Calculated properties

Within r²SCAN with HSE06 band edges, a native N interstitial in Al3GaN4 [P-43m] (remark: further charges may be stable) is found to have a zero-phonon line for hole capture in charge state 0 of 2.33 eV, a Franck–Condon relaxation energy on hole trapping by the 0 charge state of 1.23 eV, an average phonon energy for hole capture in charge state 0 of 83 meV, a HR factor S, lower limit (h⁺ capture, charge state 0) of 14.8, a classical NMP hole-capture barrier (initial charge state 0) of 0.25 eV and an Eem (radiative h⁺ capture, initial charge 0) of 1.10 eV.
N incorporated on the O sublattice in CrVO4-type InPO4 (on the 8g position, fractional coordinates 0.24, 0.47, 0.25) was studied in r²SCAN with HSE06 band edges, where its (0/-) level relative to the valence band maximum equals 2.33 eV and its (0/-) level's depth below the conduction band minimum equals 2.13 eV.
Within HSE, a random alloy of ZnGe0.75Si0.25P2 [I-42d] is found to have an Eg to the CB edge at the BZ-boundary k-point (0.5, 0.5, 0) of 2.20 eV.
Within r²SCAN+rVV10 with HSE06 band edges, antisite Se on the Cd sublattice in Cd4Te3Se [R3m] (3a position with (x, y, z) = (0, 0, 0.74)) (remark: further charges may be stable) is found to have a number of unpaired electrons in the +1 charge state of 1 and a number of unpaired electrons in the 0 charge state of 0.00.